Within r2SCAN+rVV10, a regular Hf-O bond near the interface of monoclinic HfO2(001) on amorphous SiO2 (0.3 Å into the monoclinic HfO2 from interface 1, total charge 0, reaction: Hf-O + NH3 → Hf-NH2 + H-O) (remark: one path at one site in one model; not checked against measurements) is found to have an initial-state energy, EIS, with the lone neutral site and NH3 in the gas phase as the energy zero of -1.30 eV, an apparent activation energy relative to the separated neutral site and gas-phase NH3 of 0.94 eV and a formation energy of the final state from the neutral site and gas-phase NH3 of 0.20 eV.

Within RPBE, a regular Si-Si bond near the interface of nitrided SiO2 on Si(001) (1.2 Å into the Si from interface 1, total charge 0, reaction: Si-Si + NH3 → Si-NH2 + H-Si) (remark: one path at one site in one model; not checked against measurements) is found to have an initial-state energy, EIS, with the lone neutral site and NH3 in the gas phase as the energy zero of 0.72 eV, an apparent activation energy relative to the separated neutral site and gas-phase NH3 of 2.71 eV and a formation energy of the final state from the neutral site and gas-phase NH3 of 1.45 eV.

Within DFT-HSE06, O-vacancy defect near the interface between Si4O5N2 and Si(001) (0.3 Å into the amorphous Si4O5N2 from interface 1, total charge 0, reaction: Si-Si + NH3 → Si-NH2 + H-Si) (remark: one path at one site in one model; an end point may not be fully relaxed; the path dips below its start; not checked against measurements) is found to have an initial-state energy, EIS, with the lone neutral site and NH3 in the gas phase as the energy zero of 0.02 eV.

Within DFT-HSE06, a regular Ga-O bond near the interface of amorphous Al2O3 on amorphous In3GaZn2O8 (0.4 Å into the amorphous Al2O3 from interface 1, total charge 0, reaction: Ga-O + NH3 → Ga-NH2 + H-O) (remark: one path at one site in one model; not checked against measurements) is found to have an initial-state energy, EIS, with the lone neutral site and NH3 in the gas phase as the energy zero of 0.40 eV.

regular Ga-O bonding site near the all-amorphous interface of HfO2 on InGa3Zn2O8 (2.2 Å into the amorphous InGa3Zn2O8 from interface 1, total charge 0, reaction: Ga-O + NH3 → Ga-NH2 + H-O) was studied in HISS (remark: one path at one site in one model; an end point may not be fully relaxed; not checked against measurements), where its initial-state energy, EIS, with the lone neutral site and NH3 in the gas phase as the energy zero equals 0.32 eV.